Simulation summary

Ti2NbIr (Ama2) by PBEsol → frequency of the lowest Γ-point optical mode (negative values denote imaginary frequencies) 121.6 cm^-1, total EPC strength λ 0.653, electronic mean free path ℓ at room temperature 2.339 nm
SnIn (C2/m), on the lattice of AgIn by r2SCAN → density of electronic states g(E) within roughly 0.2 eV on either side of the Fermi level 0.439 states/eV per atom, average band velocity magnitude at EF 15.27 10⁵ m/s
In2GaP3 (R3) by PBEsol → mh* (harmonic average over directions) 0.176 m_0
Ti3C2N (I4/mmm) by HISS → computed band gap 0.00 eV
HfSeH2 (R-3m) by HSE06+D3 → unit-cell parameter a 3.455 Å, c lattice constant 29.32 Å, crystal density 8.528 g/cc, mean NN distance 2.179 Å, shortest Se nearest-neighbour distance 2.634 Å, longest center-to-vertex distance in the Se coordination polyhedron 2.830 Å
Ga4TeSe2S (Pm) by LDA → atomic volume 24.7 Å³ per atom
NbZn2 (I4/mmm) by PBEsol → frequency of the lowest Γ-point optical mode (negative values denote imaginary frequencies) 154.7 cm^-1
TaNb2Mo5 (I4/mmm), -1% biaxial strain in the (001) plane by PET-OMat-S (machine-learned potential) (remark: without LO-TO splitting) → highest Γ-point phonon frequency 251 cm^-1